Computed values

compound  space group  case  method  remark  result  measured
4H-Ag  P63/mmc  (0001) surface, 7.3 Å film  GGA-PBE  doubtful: the k-mesh, or the interpolation on it, may be too coarse  work function φ 4.4 eV  Ag (phase not stated): work function = 4.43 eV (approximate, surface-state dependent, photoelectric effect)
(101) TlSe-type InTlSe2 surface  -  5.2 Å thick layer  GGA-PBE  -  calculated electronic band gap 1.4 eV  bulk InTlSe2 (I4/mcm): band gap = 1.2 eV (indirect)
CoLi6Cl8  I4/mmm  point defect Ni_Li, substituted fraction x = 1/12  PET-OMat-S (machine-learned potential)  -  substitution energy E_sub 3.5 eV  -
Lu2AlGaO6  R3  -  MACE-MPA-0 (machine-learned potential)  -  ΔH_mix relative to LuAlO3 (R32) and LuGaO3 (R32) -4.117 meV per atom  -
Fe9Y2Gd  R3m  -  GGA-PBE  -  net spin moment 2.0 Bohr magnetons per atom  -
(001) Hf2MgO5 surface  Cmcm  10.4 Å thick layer  HSE06@PBE  -  calculated electronic band gap 5.2 eV  -
SnSiO4  Cmmm  (010) surface, 6.4 Å film  rev-vdW-DF2  -  EA 6.0 eV  -
CuNiTi  I4mm  point defect V_Ni⁰, 27-atom simulation cell, with respect to the elemental phases  GGA-PBE  -  formation energy 1.9 eV  -
ZrTiSi2  P21/m  (100) surface, 15.4 Å film  r²SCAN  -  surface energy σ 1.9 J/m^2  -
CoAs  Pnma  (010) surface, 7.0 Å film  r2SCAN+rVV10  doubtful: it includes the strain energy of another functional's geometry  surface energy σ 1.6 J/m^2  -
SnSiGe  Cm  -  r²SCAN  -  heat of formation 0.1 eV/atom  -
(100) In2TeS surface  Pmn21  4.2 Å thick layer  HSE  -  IP 5.7 eV  -
Nb3Ta3C2N4  C2  -  BLYP  doubtful: it includes the strain energy of another functional's geometry  ΔH_mix relative to TaNbN2 (C2) and TaNbC2 (C2) -52.74 meV per atom  -
Mg6S2Se3Te  P3m1  point defect Sb_S (site 1 of 2), substituted fraction x = 1/6  GGA-PBEsol  doubtful: the moment doesn't fit the electron count, so bands are partly filled on this k-mesh  total spin magnetic moment of the cell 0.808 Bohr magnetons; maximum site-projected spin moment 0.181 Bohr magnetons  -
(11-20) AlGaInN3 surface  P3m1  9.9 Å thick layer  GGA-PBE  -  IP 5.3 eV  -
InGaSe2  R3m  sheet, 1 layer  HSE06@PBE  doubtful  EA 4.1 eV  -
(0001) PbTi3 surface  P63/mmc  9.5 Å thick layer  SevenNet-0 (machine-learned potential)  -  surface energy σ 1.1 J/m^2  -
Co2NiS4  I41/amd  point defect Sn_Co, substituted fraction x = 1/8  GGA-PBEsol  -  cell parameter a 6.612 Å; c 9.332 Å; mean dopant–neighbour distance over the 6 closest atoms 2.493 Å; change in average atomic volume 4.906 %  -
GaIn5PSb4As  Cm  -  revPBE  -  calculated electronic band gap 0.0 eV  -
(100) NiRuZrSi2 surface  I-4m2  3.8 Å thick layer  GGA-PBE  -  work function φ 4.4 eV  -
(010) LiNaSb2Se4 surface  Cm  11.5 Å thick layer  GGA-PBEsol  -  IP 4.8 eV  -
HfZrS2Se2  Cm  sheet, 2 layers  HSE06@PBE  -  calculated smallest valence-to-conduction band gap at the same k-point 1.404 eV  -
(010) NiPtGe2 surface  Pmc21  18.2 Å thick layer  GGA-PBEsol  -  calculated electronic band gap 0.0 eV  -
Zn2SO  Cm  -  GGA-PBEsol  -  calculated smallest valence-to-conduction band gap at the same k-point 1.196 eV  -